* Hf2Ru2Rh4B (I4/mmm, no. 139): DFT (r2SCAN) calculated VBM–CBM gap 0.00 eV
* K2CeS3 (Cmmm, no. 65): DFT (r2SCAN) calculated VBM–CBM gap 0.95 eV
* PbBiSbTe4 (R-3m, no. 166): hybrid DFT (HSE06) calculated VBM–CBM gap 0.94 eV
* Ba2LaTaO6 (P2_1/c, no. 14): hybrid DFT (HSE06) calculated VBM–CBM gap 5.12 eV